According to r²SCAN, amorphous SiO2/largely crystalline HfO2 with a mixed oxide layer of 75% W and 25% Na (remark: a learned potential made the glass) has a threshold voltage shift of -0.614 V, a change in thickness on adding the layer of 3.731 Å and a (E − E_crystalline oxide) per cation of -0.415 eV.

At the r²SCAN level, SiO2(amorphous)/HfO2(largely crystalline) with a layer of 50% Ba–50% In mixed oxide containing 3.6×10¹⁴ cations/cm² (remark: a learned potential made the glass; this method failed its lab check) shows a threshold voltage shift of -0.468 V, a change in thickness on adding the layer of 1.380 Å and a (E − E_crystalline oxide) per cation of -0.755 eV.

According to r²SCAN, SiO2(amorphous)/HfO2(largely crystalline) with a layer of 50% Ge–50% Li mixed oxide containing 3.6×10¹⁴ cations/cm² (remark: a learned potential made the glass; this method failed its lab check) has a threshold voltage shift of -0.476 V, a change in thickness on adding the layer of 0.917 Å and a (E − E_crystalline oxide) per cation of -0.224 eV.

At the r²SCAN level, amorphous SiO2/largely crystalline HfO2 with a mixed oxide layer of 75% Mg and 25% W (remark: a learned potential made the glass) shows a threshold voltage shift of -0.252 V, a change in thickness on adding the layer of 2.176 Å and a (E − E_crystalline oxide) per cation of 0.105 eV.

At the r²SCAN level, amorphous SiO2/largely crystalline HfO2 with a mixed oxide layer of 50% Bi and 50% Ge (remark: a learned potential made the glass) shows a threshold voltage shift of -0.493 V, a change in thickness on adding the layer of 2.933 Å and a (E − E_crystalline oxide) per cation of -0.119 eV.

According to r²SCAN, amorphous SiO2/largely crystalline HfO2 with a mixed oxide layer of 75% Pm and 25% Ce (remark: a learned potential made the glass) has a threshold voltage shift of -0.546 V, a change in thickness on adding the layer of 2.714 Å and a (E − E_crystalline oxide) per cation of -0.114 eV.